Simulation summary

Compound & Symmetry & Case & Method & Result & expt. \\
\hline
La2ScAlO6 & P4/mmm & - & GGA-PBEsol & hole conductivity effective mass (directional harmonic mean) 0.742 m0; Voigt–Reuss–Hill shear modulus 70.29 GPa; E_Hill 187.3 GPa; elastic constant C11 358.2 GPa; elastic constant C12 97.14 GPa & - \\
tetragonal ZnO & P4_2/mnm, no. 136 & uniaxially strained by +2% along [001] & r²SCAN & calculated E_g 1.19 eV & unstrained ZnO (P63mc): band gap = 3.44 eV (0 K, direct) \\
beta′-AuZn & - & - & GGA-PBE & density of states N(E) averaged over approximately E_F ± 0.2 eV 0.233 states/eV per atom; average Fermi velocity 15.26 10⁵ m/s & - \\
wurtzite SiGe & - & - & LDA & formation energy from the elements 0.03 eV atom⁻¹ & - \\